Simulation summary

Compound; Case; Method; Mean bond distance around Hf atoms in the domain interior [Å]; Hf mean bond length (domain wall) [Å]; Average Hf bond length at the saddle point of domain-wall motion [Å]
180° domain wall on (010) in polar orthorhombic (Pca21) HfO2; with the tetragonal pattern kept and the polar layers shifted by half a cell; r2SCAN+rVV10; 2.143; 2.178; 2.127